First-principles data

[PBE] simple cubic As: density of electronic states g(E) within roughly 0.2 eV on either side of the Fermi level = 0.439 states/eV per atom, ⟨vF⟩ = 15.76 10⁵ m/s, Hill-averaged shear modulus GH = 39.15 GPa, Hill-averaged Young's modulus = 101.0 GPa, elastic modulus C11 = 181.9 GPa, elastic modulus C12 = 29.20 GPa [experiment: As (R-3m): Young's modulus = 75.8 GPa]
[HSE06@PBE] PtS4Sn in P2/m: computed lowest direct band-gap energy E_dir = 1.697 eV
[PBE+D3(BJ)] GaS in R3m, uniaxial [0001] strain of +1.2%: electron effective mass m* = 0.45 m0
[PBEsol] BaHfO6SnSr in Pmmm, uniaxial [010] strain of +0.8%: electron effective mass m* = 0.34 m0
[AM05] C5Ti8 in R-3m: density of electronic states g(E) within roughly 0.4 eV on either side of the Fermi level = 0.501 states/eV per atom
[rSCAN] F3FeK in P4/mmm: density of electronic states g(E) within roughly 0.4 eV on either side of the Fermi level = 0.674 states/eV per atom, largest atomic spin magnetic moment = 3.694 μB [experiment: F3FeK (perovskite, Pm-3m): ordered moment = 4.4 μB (for Fe, neutron diffraction)]
[SCAN] ZnHgSSe in Pmm2: computed Eg = 0.4 eV
[PET-OMAD-S (machine-learned potential)] W5Si3 in I4/mcm: V/N = 14 Å^3/atom
[PBE] Fe3O5 in Amm2, +4.5% shear deformation between [010] and [100] (remark: doubtful): density of electronic states g(E) within roughly 0.4 eV on either side of the Fermi level = 0.727 states/eV per atom
[PET-MAD-S 1.6 (machine-learned potential)] S2Se2VW, 2D sheet, in-plane uniaxial ε = +1%, ⊥ shortest lattice translation: strain energy = 0.909 meV atom⁻¹, uniaxial membrane stress (negative in compression) = 0.955 N/m
[HSE06@PBE] TlAlZr2O6 in Amm2: computed Eg = 3.8 eV
[MACE-MPA-0 (machine-learned potential)] GaInN2 in P3m1, [1-100] axis strained by -4.5%, remaining dimensions unchanged: lowest zone-center optical phonon frequency (negative if imaginary) = 99.45 cm^-1
[PBE] TiP-type HfP (remark: doubtful: it includes the strain energy of another functional's geometry): formation energy from the elements = -1.3 eV per atom
[PBE0@PBE] AsHgI2N in Amm2, with the lattice vectors of HgPNI2: computed Eg = 2.6 eV
[PBEsol+D3(BJ)] MgO2Sn in P2_1/m: formation energy from the elements = -1.9 eV per atom
[r2SCAN] α-AlH3, at p = 4.5 GPa: lowest zone-center optical phonon frequency (negative if imaginary) = 327.9 cm^-1
[PBEsol] CoPtNi in Imm2, -1% biaxial strain in the (001) plane: total magnetic moment per atom = 0.9 μB per atom
[MACE-MPA-0 (machine-learned potential)] fresnoite (Ba2O8Si2Ti), (001) in-plane biaxial strain of +4.5%, no out-of-plane cell relaxation: strain energy = 46.63 meV atom⁻¹, average in-plane stress (σxx + σyy)/2 (tensile > 0) = 10.04 GPa
[PBEsol] MnSe in Cmc2_1, uniaxial [010] strain of +1%: longest Se–X distance (X = first-shell neighbor) = 2.473 Å, mean transverse normal strain = -0.360 %
[HSE06] CdTe2Zn in P3m1, (0001) in-plane biaxial strain of -2.4%, no out-of-plane cell relaxation: computed Eg = 1.6 eV
[HSE06@PBE] Al4CdSe8Zn in C2: computed Eg = 3.0 eV
[GLLB-SC] Sc3AlIn2N6 in C2/m: computed lowest direct band-gap energy E_dir = 2.651 eV
[PBE+D3(BJ)] MoNbSe4 in P-6m2, at p = 6 GPa: V/N = 19 Å^3/atom
[PBEsol] half-Heusler CuMgSb in F-43m, +1.5% (001) biaxial strain: lowest zone-center optical phonon frequency (negative if imaginary) = 157.6 cm^-1
[SCAN] Pb2ZrTiO6 in R3m (remark: doubtful: it includes the strain energy of another functional's geometry): structural energy difference relative to the Pmm2 form = -2.51 meV atom⁻¹
[rSCAN] alpha-Zr in P63/mmc: density of electronic states g(E) within roughly 0.2 eV on either side of the Fermi level = 0.864 states/eV per atom, ⟨vF⟩ = 3.721 10⁵ m/s
[PBE] RuCoNi2 in Cc, -2.4% uniaxial strain along [100]: total magnetic moment per atom = 0.7 μB per atom
[LDA] Cd3In2O8Sn in Cm (remark: doubtful: the gap is so narrow that the bands may be crossed or inverted): computed lowest direct band-gap energy E_dir = 0.258 eV
[r2SCAN] Al2Bi3Ga in Imm2: formation energy from the elements = 0.0 eV per atom
[WC] BaCaO6Sn2 in P4/mmm: computed Eg = 0.5 eV
[PBE] BRe3 in Cmcm, uniaxial [010] strain of +2%: longest Re–X distance (X = first-shell neighbor) = 2.262 Å, mean transverse normal strain = -0.641 %
[PET-OMat-S (machine-learned potential)] AsBrInTl in Fmmm: V/N = 31 Å^3/atom